First-principles data

When a vacuum-separated ZrO2 (001) slab containing 6 cation planes and constructed from the non-centrosymmetric orthorhombic structure (space group Pca2_1) (polar axis c, 1×2 cell, with 2 × (OH⁻ added on the positive face and H⁺ added on the negative face), doped with 2 Gd for Zr and 1 O vacancy per 53 Å² cell, dopants in the outermost cation layer at the polarization's negative face) is calculated with PBEsol on r2SCAN+rVV10 geometries (remark: not checked against measurements; includes a lasting rearrangement of the host; sensitive to the arrangement of H), the doping-induced change in the vacuum level difference (positive polar surface minus negative polar surface) is -0.80 eV. We ran PBEsol on r2SCAN+rVV10 geometries on a vacuum-separated HfO2 (010) slab containing 6 cation planes and constructed from the non-centrosymmetric orthorhombic structure (space group Pca2_1) (polar axis c, 2×1 cell, bare, doped with 2 La for Hf and 1 O vacancy per 53 Å² cell, dopants in the middle layers) (remark: not checked against measurements; includes the doped film's leaving its phase; its sign can depend on which middle layer the dopants took) and found that its vacuum-level shift on doping at the face where the level was initially higher minus that at the face where it was initially lower is -1.57 eV. When a vacuum-separated ZrO2 (001) slab containing 6 cation planes and constructed from the non-centrosymmetric orthorhombic structure (space group Pca2_1) (polar axis c, 1×2 cell, with 2 × (OH⁻ added on the positive face and H⁺ added on the negative face), doped with 2 Lu for Zr and 1 O vacancy per 53 Å² cell, dopants in the outermost cation layer at the polarization's positive face) is calculated with r2SCAN on r2SCAN+rVV10 geometries (remark: not checked against measurements; sensitive to the arrangement of H), the doping-induced change in the vacuum level difference (positive polar surface minus negative polar surface) is 0.59 eV. When an isolated AlN(0001) slab of 7 cation planes built from the P6_3mc wurtzite phase (2×2 cell, with 3 × (OH⁻ added on the positive face and H⁺ added on the negative face), doped with 1 La for Al per 33 Å² cell, dopants in the outermost cation layer at the polarization's negative face) is calculated with PBEsol on r2SCAN+rVV10 geometries (remark: not checked against measurements; includes a lasting rearrangement of the host; sensitive to the arrangement of H), the doping-induced change in the vacuum level difference (positive polar surface minus negative polar surface) is 1.73 eV.